Computed values

According to r2SCAN meta-GGA, monoclinic Mg3Os2O8 [C2/m, no. 12] has a maximum atomic magnetic moment μ_max of 0.76 Bohr magnetons, a saturation magnetisation μ_0M_s of 0.00 T and a magnetic energy difference ΔE = E_other − EFM (lowest-energy other order) of -138 meV per magnetic atom.

At the DFT (PBEsol) level, CsBa6Zr7O21 [R-3] shows a D_calc of 6.23 g/cc, an energy relative to competing phases of 25 meV per atom and an electronic DOS g(EF) of 0.41 per eV per atom.

According to r2SCAN+rVV10, orthorhombic sodium bismuth sulfide [Cmme, no. 67] has a D_calc of 5.28 g/cc, an energy relative to competing phases of -92 meV per atom and a cohesion energy of 3.34 eV atom⁻¹.

According to r2SCAN+rVV10, PbAlSbO6 [P312] has a ΔEf of -1.67 eV atom⁻¹.

At the HSE06 hybrid DFT level, monoclinic NaAgNi2V2O8 [P2_1/m, no. 11] shows a theoretical band gap of 3.52 eV.

At the HSE06 hybrid DFT level, a neutral vacant O site in trigonal Ga2Al4O9 [P-3c1, no. 165] (O-rich) shows an energy of formation of 5.89 eV.

At the the study of adsorption in the RPA (on RPBE's orbitals and structures) level, a (110) slab of monoclinic NiRhBi4 [P2/m, no. 10] (sites: 2) shows a RPA site-preference energy of OH (top minus best other site) of 0.21 eV.

According to r2SCAN meta-GGA, Li2AgMn2SiTe6 [C2] has a B0 of 32 GPa.